Simulation summary

Q: What does DFT (r2SCAN) give for Mg2ScO2(BO3) (Pbam)?
A: The hole polaron stabilization energy is 489 meV.